1. Cmcm SrSn(010) on P63/mmc MoTe2(0001): r2SCAN+rVV10 with HSE06 band edges (remark: this method failed a lab check: a barrier's change between two metals on one substrate) n-type Schottky barrier 0.246 eV, p-type Schottky barrier 0.962 eV
2. ZrS2 on WSSe: r2SCAN+rVV10 with HSE06 band edges ΔEc (top layer relative to the bottom layer) -1.63 eV
3. BaSnO3 (110) with an Y3TaO7 (100) overlayer: r2SCAN+rVV10 with HSE06 band edges ΔEv (film relative to the substrate) 0.986 eV, ΔEc (film relative to the substrate) 3.47 eV
4. Nb2Se9 (010) on GdInO3 (11-20): r2SCAN+rVV10 work of separation 0.624 J m⁻², minimum atom–atom distance between film and substrate 1.86 Å, dipole potential step across the interface 0.770 eV
5. Ni (111) on InGaN2 (010) [wurtzite (10-10)]: r2SCAN+rVV10 minimum atom–atom distance between film and substrate 1.96 Å, dipole potential step across the interface 0.633 eV
6. LiZn (100) on IrO2 (110): r2SCAN+rVV10 work of separation 3.23 J m⁻², minimum atom–atom distance between film and substrate 1.90 Å, Φ(film) − Φ(substrate) -2.72 eV
7. KHgF3 (100) on ScAlN2 (010) [wurtzite (10-10)]: r2SCAN+rVV10 work of separation 3.14 J m⁻², minimum atom–atom distance between film and substrate 2.03 Å, dipole potential step across the interface 0.696 eV
8. c-BN (110) with a monoclinic HfZrO4 (10-2) [ferroelectric hafnia (210)] overlayer, fit 2: r2SCAN+rVV10 with HSE06 band edges ΔEv (film relative to the substrate) -0.802 eV, ΔEc (film relative to the substrate) -0.874 eV
9. Al (110) on an Ag5SbS4 (010) substrate: r2SCAN+rVV10 with HSE06 band edges (remark: this method failed a lab check: a barrier's change between two metals on one substrate) n-type Schottky barrier 0.954 eV, p-type Schottky barrier 0.526 eV
10. Pnma Sr2Si(100) on R-3c Al2O3(01-12): r2SCAN+rVV10 with HSE06 band edges ΔEv (film relative to the substrate) 4.61 eV, ΔEc (film relative to the substrate) -2.79 eV
11. ordered Ga0.5Al0.5N (No. 156): derived from HSE06 and from an estimate of the branch point (r2SCAN+rVV10) shifted branch point energy EBP above the conduction band edge -1.572 eV
12. TiSi (110) on a WSe2 (0001) substrate: r2SCAN+rVV10 with HSE06 band edges (remark: this method failed a lab check: a barrier's change between two metals on one substrate) n-type Schottky barrier 0.412 eV, p-type Schottky barrier 1.00 eV